Simulation summary

formula & symmetry & method & result & observed \\
\hline
delafossite CuRhO2 & R-3m & r2SCAN+rVV10 & crystallographic density D$_{x}$ 7.11 g/cm³; ΔE vs. competing phases -25 meV/atom; E$_{coh}$ 4.72 eV atom⁻¹ & - \\
ZrS3 & P21/m & r2SCAN+rVV10 & crystallographic density D$_{x}$ 3.72 g/cm³; ΔE vs. competing phases -92 meV/atom; E$_{coh}$ 5.24 eV atom⁻¹ & density 3.66 g/cm³ (monoclinic, 298 K) \\
B1 Ge1 Sc3 & P4/mbm & r2SCAN & crystallographic density D$_{x}$ 3.80 g/cm³; E$_{coh}$ 5.03 eV atom⁻¹; density of states at the Fermi energy 0.196 per eV per atom & - \\
CaFeF5 & C2/c & r2SCAN+U & crystallographic density D$_{x}$ 3.13 g/cm³; ΔE vs. competing phases 17 meV/atom & CaFeF5 (P21/c): density 3.22 g/cm³ \\
tantalum tin silicide (Ta$_{5}$Sn$_{2}$Si) & I4/mcm & r2SCAN+rVV10 & crystallographic density D$_{x}$ 13.72 g/cm³; ΔE vs. competing phases 41 meV/atom; E$_{coh}$ 6.86 eV atom⁻¹; density of states at the Fermi energy 0.43 per eV per atom & - \\
Be3 O13 Si3 Zn4 & P$\bar{4}$3n & r2SCAN & crystallographic density D$_{x}$ 3.87 g/cm³; ΔE vs. competing phases 20 meV/atom; E$_{coh}$ 5.47 eV atom⁻¹ & - \\
murdochite-type Ni6MnO8 & Fm-3m & r2SCAN+U+rVV10 & crystallographic density D$_{x}$ 6.20 g/cm³; ΔE vs. competing phases 7 meV/atom & - \\
Ge1 O8 Se2 & P$\bar{3}$ & r2SCAN+D4 & crystallographic density D$_{x}$ 4.29 g/cm³; ΔE vs. competing phases 95 meV/atom & - \\